Computed values

Within DFT-LDA, a phosphorus-for-selenium substitution (PSe) (next to 2 Mo and 1 Ta) in TaMoSe₄ [Pmma] (site fraction 1/16) is found to have a density of states within about 0.4 eV of the Fermi level of 0.555 states/eV per atom.

Within GGA-PBEsol, ZrTaO₄ [P-1] is found to have a density of states within about 0.4 eV of the Fermi level of 0.464 states/eV per atom.

A neutral vanadium-on-cobalt antisite defect in V₄Fe₃Co [P4/mmm] (32 atoms per supercell) was studied in r²SCAN (remark: doubtful), where its density of states within about 0.4 eV of the Fermi level equals 0.901 states/eV per atom, its spin polarisation near the Fermi level equals 31.78 %, its net spin moment of the cell equals 14.66 μB and its largest spin moment on one atom equals 2.364 μB.

Within GGA-PBEsol, a niobium-for-tantalum substitution (NbTa) (3-fold site) in Ta₃InB₂ [P6₃/mmc] (site fraction 1/18) is found to have a density of states within about 0.4 eV of the Fermi level of 0.294 states/eV per atom.

Within GGA-PBEsol, YZr₄O₉ [P1] (remark: doubtful: the average over energy may be far from the value at the Fermi level itself, and can even change the other way) is found to have a density of states within about 0.4 eV of the Fermi level of 0.296 states/eV per atom.

K3ZrTa2O9 [P-3m1] was studied in optB86b-vdW, where its density of states within about 0.4 eV of the Fermi level equals 0.406 states/eV per atom.

Within r²SCAN, a neutral cobalt-on-platinum antisite defect (CoPt) in Fe₂CoPt [I-4m2] (36 atoms per supercell) is found to have a density of states within about 0.4 eV of the Fermi level of 0.721 states/eV per atom, a spin polarisation near the Fermi level of -64.16 %, a net spin moment of the cell of 75.21 μB and a largest spin moment on one atom of 3.129 μB.

Within GGA-PBEsol, PdCuAg₃Au₃ [C2] (remark: doubtful: it relaxed to a cell whose proportions differ from the given one's by over 8%) is found to have a density of states within about 0.4 eV of the Fermi level of 0.326 states/eV per atom and an energy of mixing from PdCuAu6 and PdCuAg6 in the I4/mmm structure of -34.15 meV/atom.

Within HSE, Ni₂CuAl₄ [R3m] is found to have a density of states within about 0.4 eV of the Fermi level of 0.319 states/eV per atom.

An iodine-for-sulfur substitution (IS) (site 1 of 5) in Hf₃Ta₂S₅Se₅ [P3m1] (site fraction 1/15) was studied in rVV10, where its density of states within about 0.4 eV of the Fermi level equals 0.342 states/eV per atom.

Within vdW-DF3-opt2, HfTi₂AlN [Cmcm] is found to have a density of states within about 0.4 eV of the Fermi level of 0.585 states/eV per atom.

Within OFR2, Co3Pt2Ni3 [Pmmm] is found to have a density of states within about 0.4 eV of the Fermi level of 1.097 states/eV per atom, a spin polarisation near the Fermi level of -64.06 % and a largest spin moment on one atom of 1.905 μB.

A neutral niobium-on-hafnium antisite defect (NbHf) in Hf₂TiNbSi₈ [C222] (36 atoms per supercell) was studied in HSE, where its density of states within about 0.4 eV of the Fermi level equals 0.195 states/eV per atom.

Within GGA-PBEsol, a nickel-for-palladium substitution (NiPd) (next to 4 Hf and 8 Pd) in ScHfPd₆ [P4/mmm] (site fraction 1/24) (remark: doubtful: the average over energy may be far from the value at the Fermi level itself, and can even change the other way) is found to have a density of states within about 0.4 eV of the Fermi level of 0.419 states/eV per atom.

Y2Al [Pnma] was studied in GGA-PBEsol, where its density of states within about 0.4 eV of the Fermi level equals 0.939 states/eV per atom.

Within GGA-PBEsol, a neutral tin vacancy (VSn) (site 6 of 8) in Au₃Cu₅Sn₈ [P3m1] (48 atoms per supercell) is found to have a density of states within about 0.4 eV of the Fermi level of 0.352 states/eV per atom.

Within GGA-PBEsol, a neutral titanium vacancy (VTi) (site 1 of 3) in MgTi₅Ni₆ [C2/m] (24 atoms per supercell) is found to have a density of states within about 0.4 eV of the Fermi level of 0.921 states/eV per atom.

Within r2SCAN+SOC, a sulfur-for-arsenic substitution (SAs) in NaCl-type indium arsenide (site fraction 1/16) (remark: doubtful) is found to have a density of states within about 0.4 eV of the Fermi level of 0.477 states/eV per atom.

Within GGA-PBEsol, a selenium-for-phosphorus substitution (SeP) in Mo₅B₂P [Fmmm] (site fraction 1/4) is found to have a density of states within about 0.4 eV of the Fermi level of 0.651 states/eV per atom.

Within r²SCAN, Hf substituting for Zr (8-fold site) in Zr5CuSb3 [P63/mcm] (1 in 20) is found to have a density of states within about 0.4 eV of the Fermi level of 0.547 states/eV per atom.

Within HSE, neutral antisite B on the Zn sublattice in ZnB2CrO6 [R-3] (supercell size: 40 atoms) is found to have a density of states within about 0.4 eV of the Fermi level of 0.009 states/eV per atom, a net spin moment of the cell of 9 μB and a largest spin moment on one atom of 2.562 μB.

Within HSE, an antimony-for-tantalum substitution (SbTa) (next to 13 Ta and 1 Te) in a sheet of Ta₅Te₂ (site fraction 1/20) is found to have a density of states within about 0.4 eV of the Fermi level of 0.444 states/eV per atom.

Within r2SCAN+rVV10, a neutral cobalt vacancy (VCo) (next to 8 Co and 4 Nb) in TaNbCo₅Ni [P4/mmm] (32 atoms per supercell) (remark: doubtful: the cells may be in different spin or electronic states, so their differences needn't come from the stated change) is found to have a density of states within about 0.4 eV of the Fermi level of 0.514 states/eV per atom and a net spin moment of the cell of 9.395 μB.

A copper-for-rhodium substitution (Cu(Rh)) in V₅RhSi₂ [P-4m2] (site fraction 1/4) was studied in GGA-PBEsol, where its density of states within about 0.4 eV of the Fermi level equals 0.739 states/eV per atom.